| Crystal | Symmetry | Case | Method | Remark | Result |
|---|---|---|---|---|---|
| Al2Pt | Fm-3m, cubic | 0.2 at.% excess Al | PBEsol + transition-state theory with r2SCAN vibrations | the same calculation in r2SCAN missed its lab check on diffusion in compounds; a lower path may exist | activation energy for net-transport (non-tracer) diffusion of whole formula units at 300 °C 3.59 eV; log10 of the mass-transport (not tracer) diffusion coefficient of whole formula units in cm²/s at 100 °C -46.4; log10 of the mass-transport (not tracer) diffusion coefficient of whole formula units in cm²/s at 300 °C -29.5; log10 of the mass-transport (not tracer) diffusion coefficient of whole formula units in cm²/s at 400 °C -24.8 |
| Pt2Si | I4/mmm, tetragonal | stoichiometric crystal | RPBE + transition-state theory with r2SCAN vibrations | the same calculation in r2SCAN missed its lab check on diffusion in compounds; a lower path may exist | activation energy for net-transport (non-tracer) diffusion of whole formula units along the c axis at 300 °C 3.34 eV; log10 D_c of whole formula units (D_c in cm²/s, net transport along c, not tracer) at 100 °C -45.3; log10 D_c of whole formula units (D_c in cm²/s, net transport along c, not tracer) at 300 °C -29.6; log10 D_c of whole formula units (D_c in cm²/s, net transport along c, not tracer) at 400 °C -25.2 |
| MoAl5 | R-3c, rhombohedral | 0.2 at.% excess Al | RPBE + transition-state theory with r2SCAN vibrations | the same calculation in r2SCAN missed its lab check on diffusion in compounds; a lower path may exist | activation energy for net-transport (non-tracer) diffusion of whole formula units in the basal plane at 300 °C 3.82 eV; common logarithm of the basal-plane net-transport diffusivity (not the tracer value) of whole formula units in cm²/s at 100 °C -53.6; common logarithm of the basal-plane net-transport diffusivity (not the tracer value) of whole formula units in cm²/s at 300 °C -35.6; common logarithm of the basal-plane net-transport diffusivity (not the tracer value) of whole formula units in cm²/s at 400 °C -30.6 |
| CaSi2 | R-3m, rhombohedral | 0.2 at.% excess Si | PBEsol + transition-state theory with r2SCAN vibrations | the same calculation in r2SCAN missed its lab check on diffusion in compounds; a lower path may exist | activation energy for net-transport (non-tracer) diffusion of whole formula units in the basal plane at 300 °C 1.36 eV; common logarithm of the basal-plane net-transport diffusivity (not the tracer value) of whole formula units in cm²/s at 100 °C -19.6; common logarithm of the basal-plane net-transport diffusivity (not the tracer value) of whole formula units in cm²/s at 300 °C -12.9; common logarithm of the basal-plane net-transport diffusivity (not the tracer value) of whole formula units in cm²/s at 400 °C -11.3 |
| Ta2Si | I4/mcm, tetragonal | stoichiometric crystal | RPBE + transition-state theory with r2SCAN vibrations | the same calculation in r2SCAN missed its lab check on diffusion in compounds; a lower path may exist | activation energy for net-transport (non-tracer) diffusion of whole formula units in the basal plane at 300 °C 6.09 eV; common logarithm of the basal-plane net-transport diffusivity (not the tracer value) of whole formula units in cm²/s at 100 °C -80.9; common logarithm of the basal-plane net-transport diffusivity (not the tracer value) of whole formula units in cm²/s at 300 °C -52.2; common logarithm of the basal-plane net-transport diffusivity (not the tracer value) of whole formula units in cm²/s at 400 °C -44.2 |
| Al3V | I4/mmm | 0.2 at.% excess V, D022 structure | RPBE + transition-state theory with r2SCAN vibrations | the same calculation in r2SCAN missed its lab check on diffusion in compounds; a lower path may exist | activation energy for net-transport (non-tracer) diffusion of whole formula units along the c axis at 300 °C 2.36 eV; log10 D_c of whole formula units (D_c in cm²/s, net transport along c, not tracer) at 100 °C -34.5; log10 D_c of whole formula units (D_c in cm²/s, net transport along c, not tracer) at 300 °C -23.3; log10 D_c of whole formula units (D_c in cm²/s, net transport along c, not tracer) at 400 °C -20.3 |
| LuAl3 | Pm-3m, cubic | 0.2 at.% excess Al | r2SCAN + transition-state theory with r2SCAN vibrations | this method missed its lab check on diffusion in compounds; a lower path may exist | activation energy for net-transport (non-tracer) diffusion of whole formula units at 300 °C 3.72 eV; log10 of the mass-transport (not tracer) diffusion coefficient of whole formula units in cm²/s at 100 °C -51.1; log10 of the mass-transport (not tracer) diffusion coefficient of whole formula units in cm²/s at 300 °C -33.6; log10 of the mass-transport (not tracer) diffusion coefficient of whole formula units in cm²/s at 400 °C -28.7; D_0 for net transport of whole formula units (not tracer) 0.1 cm²/s; activation volume describing the pressure dependence of the net-transport, non-tracer diffusivity of entire formula units 1.60 atomic volumes |
| NbAl3 | I4/mmm, tetragonal | 0.2 at.% excess Nb, D022 structure | RPBE + transition-state theory with r2SCAN vibrations | the same calculation in r2SCAN missed its lab check on diffusion in compounds; leaves out a mechanism that could be faster; a lower path may exist | activation energy for net-transport (non-tracer) diffusion of whole formula units in the basal plane at 300 °C 2.32 eV; common logarithm of the basal-plane net-transport diffusivity (not the tracer value) of whole formula units in cm²/s at 100 °C -34.9; common logarithm of the basal-plane net-transport diffusivity (not the tracer value) of whole formula units in cm²/s at 300 °C -23.9; common logarithm of the basal-plane net-transport diffusivity (not the tracer value) of whole formula units in cm²/s at 400 °C -20.9 |
| PdSi | Pnma, orthorhombic | stoichiometric crystal | r2SCAN + transition-state theory with r2SCAN vibrations | this method missed its lab check on diffusion in compounds; a lower path may exist | Arrhenius activation energy of the b-axis mass-transport diffusion coefficient of complete formula units (not a tracer coefficient) at 300 °C 2.34 eV; log10 of the mass-transport (not tracer) diffusion coefficient of whole formula units in cm²/s at 100 °C along the b axis -32.9; log10 of the mass-transport (not tracer) diffusion coefficient of whole formula units in cm²/s at 300 °C along the b axis -21.9; log10 of the mass-transport (not tracer) diffusion coefficient of whole formula units in cm²/s at 400 °C along the b axis -18.8; b-axis D_0 of the net-transport diffusivity of complete formula units, not tracer 0.05 cm²/s; diffusional activation volume, net transport of stoichiometric formula units rather than tracer, b direction 0.93 atomic volumes |
| RuSi | Pm-3m, cubic | stoichiometric crystal | r2SCAN + transition-state theory with r2SCAN vibrations | this method missed its lab check on diffusion in compounds; a lower path may exist | activation energy for net-transport (non-tracer) diffusion of whole formula units at 300 °C 3.82 eV; log10 of the mass-transport (not tracer) diffusion coefficient of whole formula units in cm²/s at 100 °C -50.3; log10 of the mass-transport (not tracer) diffusion coefficient of whole formula units in cm²/s at 300 °C -32.3; log10 of the mass-transport (not tracer) diffusion coefficient of whole formula units in cm²/s at 400 °C -27.3; D_0 for net transport of whole formula units (not tracer) 20 cm²/s; activation volume describing the pressure dependence of the net-transport, non-tracer diffusivity of entire formula units 1.31 atomic volumes |
| Al3Ti | I4/mmm | stoichiometric crystal, D022 structure | PBEsol + transition-state theory with r2SCAN vibrations | the same calculation in r2SCAN missed its lab check on diffusion in compounds; a lower path may exist | activation energy for net-transport (non-tracer) diffusion of whole formula units along the c axis at 300 °C 5.11 eV; log10 D_c of whole formula units (D_c in cm²/s, net transport along c, not tracer) at 100 °C -66.9; log10 D_c of whole formula units (D_c in cm²/s, net transport along c, not tracer) at 300 °C -42.9; log10 D_c of whole formula units (D_c in cm²/s, net transport along c, not tracer) at 400 °C -36.2 |
| NbSi2 | P6222 | stoichiometric crystal | r2SCAN + transition-state theory with r2SCAN vibrations | this method missed its lab check on diffusion in compounds; a lower path may exist | activation energy for net-transport (non-tracer) diffusion of whole formula units along the c axis at 300 °C 6.08 eV; log10 D_c of whole formula units (D_c in cm²/s, net transport along c, not tracer) at 100 °C -81.5; log10 D_c of whole formula units (D_c in cm²/s, net transport along c, not tracer) at 300 °C -52.8; log10 D_c of whole formula units (D_c in cm²/s, net transport along c, not tracer) at 400 °C -44.9; D_0 for net transport of whole formula units (not tracer), ∥ c 5 cm²/s; activation volume of the effective mass-transport diffusion coefficient of complete formula units, non-tracer, ∥ c 1.19 atomic volumes |
| TiSi2 | Cmcm, orthorhombic | 0.2 at.% excess Ti | RPBE + transition-state theory with r2SCAN vibrations | the same calculation in r2SCAN missed its lab check on diffusion in compounds; leaves out a mechanism that could be faster; a lower path may exist | Arrhenius activation energy of the a-axis mass-transport diffusion coefficient of complete formula units (not a tracer coefficient) at 300 °C 4.55 eV; base-10 logarithm of the formula-unit diffusion coefficient for net, non-tracer transport parallel to a, in cm²/s, at 100 °C -58.1; base-10 logarithm of the formula-unit diffusion coefficient for net, non-tracer transport parallel to a, in cm²/s, at 300 °C -36.8; base-10 logarithm of the formula-unit diffusion coefficient for net, non-tracer transport parallel to a, in cm²/s, at 400 °C -30.8 |
| Al3Ni5 | Cmmm, orthorhombic | 0.2 at.% excess Al, with the a axis shorter than b | RPBE + transition-state theory with r2SCAN vibrations | the same calculation in r2SCAN missed its lab check on diffusion in compounds; a lower path may exist | activation energy for net-transport (non-tracer) diffusion of whole formula units along the c axis at 300 °C 2.62 eV; log10 D_c of whole formula units (D_c in cm²/s, net transport along c, not tracer) at 100 °C -35.9; log10 D_c of whole formula units (D_c in cm²/s, net transport along c, not tracer) at 300 °C -24.1; log10 D_c of whole formula units (D_c in cm²/s, net transport along c, not tracer) at 400 °C -20.7 |
| Pd2Si | P-62m | 0.2 at.% excess Pd | r2SCAN + transition-state theory with r2SCAN vibrations | this method missed its lab check on diffusion in compounds; may not be converged with the cell's size; the crystal distorts easily, so it may depend on the cell; a lower path may exist | activation energy for net-transport (non-tracer) diffusion of whole formula units along the c axis at 300 °C 0.70 eV; activation volume of the effective mass-transport diffusion coefficient of complete formula units, non-tracer, ∥ c 0.15 atomic volumes |
| AlNi | Pm-3m, cubic | stoichiometric crystal | RPBE + transition-state theory with r2SCAN vibrations | the same calculation in r2SCAN missed its lab check on diffusion in compounds; a lower path may exist | activation energy for net-transport (non-tracer) diffusion of whole formula units at 300 °C 2.98 eV; log10 of the mass-transport (not tracer) diffusion coefficient of whole formula units in cm²/s at 100 °C -40.5; log10 of the mass-transport (not tracer) diffusion coefficient of whole formula units in cm²/s at 300 °C -26.4; log10 of the mass-transport (not tracer) diffusion coefficient of whole formula units in cm²/s at 400 °C -22.5 |